{"compound": "BeCu3O4", "space_group": "#131", "method": "DFT-HSE06", "net spin moment [μ_B/atom]": 0.0}
{"compound": "Y2TiO7", "space_group": "C2/m", "method": "r2SCAN+rVV10", "D_calc [g/cm3]": 4.20, "energy relative to competing phases [meV/atom]": 152, "E_coh [eV atom⁻¹]": 6.25}
{"compound": "S2SnTl2(0001) surface", "space_group": "#164", "method": "DFT-PBEsol", "surface energy γ [J/m^2]": 0.1}
{"compound": "VMnC", "space_group": "P4/nmm", "method": "DFT-r2SCAN", "bulk modulus B [GPa]": 143}